[DFT-LDA] Sn₃GeRuP₄ [P1]: calculated band gap = 0.61 eV
[SevenNet-l3i5+D3(BJ) (machine-learned potential)] MgCdGe₂P₃As [P1]: energy of formation = -0.17 eV/atom